Calculated properties

[r2SCAN+rVV10] tetragonal Cu2CdGeSe4(001) covered by cubic ZnSe(100): interfacial work of separation = 0.999 J/m², shortest interatomic distance across the interface = 2.38 Å, interfacial dipole energy = 0.627 eV
[r2SCAN+rVV10] monoclinic In6S7(101) covered by cubic Si(110): interfacial work of separation = 1.40 J/m², shortest interatomic distance across the interface = 2.19 Å, interfacial dipole energy = 0.0197 eV
[r2SCAN+rVV10] rhombohedral B(10-11) covered by TiSi2(010) [Cmcm] (remark: this method failed a lab check: work of separation): interfacial work of separation = 3.57 J/m²
[r2SCAN+rVV10] cubic Y2Ti2O7(110) covered by tetragonal BaTiO3(110): interfacial work of separation = 1.30 J/m², shortest interatomic distance across the interface = 1.80 Å, interfacial dipole energy = 0.0329 eV
[r2SCAN+rVV10] F-43m CuI(100) on P42/ncm AuI(001): interfacial work of separation = 0.270 J/m², shortest interatomic distance across the interface = 2.73 Å, interfacial dipole energy = 1.49 eV
[r2SCAN+rVV10] Fm-3m NaCl(100) on Cmcm TlI(111): interfacial work of separation = 0.208 J/m², shortest interatomic distance across the interface = 3.30 Å, interfacial dipole energy = -0.0974 eV
[r2SCAN+rVV10] CrSi2-type TaGe2(10-11) covered by hexagonal Ru(10-11): interfacial work of separation = 4.87 J/m², shortest interatomic distance across the interface = 2.45 Å, contact potential difference Φ(film) − Φ(substrate) = 0.356 eV
[r2SCAN+rVV10] cubic Li2Se(111) covered by trigonal SiTe2(01-11), lattice match 2 (remark: this method failed a lab check: work of separation): interfacial work of separation = 0.201 J/m²
[r2SCAN+rVV10] trigonal Cs2PtC2(10-10) covered by cubic AlP(110): interfacial work of separation = 0.342 J/m², shortest interatomic distance across the interface = 3.59 Å, interfacial dipole energy = 2.67 eV
[r2SCAN+rVV10] B1 MgO(100) covered by tetragonal MoB(001) (remark: this method failed a lab check: work of separation): interfacial work of separation = 0.678 J/m²
[r2SCAN+rVV10] orthorhombic GeAsSe(001) covered by bixbyite Ho2O3(100): interfacial work of separation = 0.783 J/m², shortest interatomic distance across the interface = 1.76 Å, interfacial dipole energy = -0.857 eV
[r2SCAN+rVV10] I4/mmm In(101) on I4/mcm Nb5Ge3(101): interfacial work of separation = 2.37 J/m², shortest interatomic distance across the interface = 2.82 Å, contact potential difference Φ(film) − Φ(substrate) = 0.213 eV
[r2SCAN+rVV10] I4/mmm In(101) on Pbcm PbO(100) (remark: this method failed a lab check: work of separation): interfacial work of separation = 0.378 J/m²
[r2SCAN+rVV10] cubic ZnTe(110) covered by cubic InP(110): interfacial work of separation = 1.25 J/m², shortest interatomic distance across the interface = 2.33 Å, interfacial dipole energy = -0.0463 eV
[r2SCAN+rVV10] orthorhombic ZnGeN2(010) covered by orthorhombic MgGeN2(010): interfacial work of separation = 4.18 J/m², shortest interatomic distance across the interface = 1.86 Å, interfacial dipole energy = -0.892 eV
[r2SCAN+rVV10] cubic AlP(110) covered by trigonal HfS2(0001): interfacial work of separation = 0.220 J/m², shortest interatomic distance across the interface = 3.30 Å, interfacial dipole energy = 0.0533 eV
[r2SCAN+rVV10] rhombohedral TlBiS2(01-12) covered by tetragonal AgAlS2(110): interfacial work of separation = 0.735 J/m², shortest interatomic distance across the interface = 2.28 Å, interfacial dipole energy = 0.688 eV
[r2SCAN+rVV10] trigonal MgO2H2(0001) covered by hexagonal GaS(0001): interfacial work of separation = 0.225 J/m², shortest interatomic distance across the interface = 2.43 Å, interfacial dipole energy = 0.115 eV
[r2SCAN+rVV10] cubic SrO(100) covered by orthorhombic YSi(001) (remark: this method failed a lab check: work of separation): interfacial work of separation = 0.786 J/m²
[r2SCAN+rVV10] cubic PbSe(100) covered by cubic CaSe(100): interfacial work of separation = 0.933 J/m², shortest interatomic distance across the interface = 2.95 Å, interfacial dipole energy = -0.480 eV
[r2SCAN+rVV10] rhombohedral Al2O3(0001) covered by hexagonal MoS2(0001), lattice match 2: interfacial work of separation = 0.472 J/m², shortest interatomic distance across the interface = 2.68 Å, interfacial dipole energy = -0.386 eV
[r2SCAN+rVV10] P-6m2 NbN(10-10) on Fm-3m Li2Se(110) (remark: this method failed a lab check: work of separation): interfacial work of separation = 0.659 J/m²
[r2SCAN+rVV10] orthorhombic AlGaN2(010) [wurtzite (10-10)] covered by 3C-Ag(100), lattice match 2 (remark: this method failed a lab check: work of separation): interfacial work of separation = 1.47 J/m²
[r2SCAN+rVV10] orthorhombic SrZrO3(001) covered by cubic InP(110): interfacial work of separation = 1.24 J/m², shortest interatomic distance across the interface = 2.14 Å, interfacial dipole energy = 1.48 eV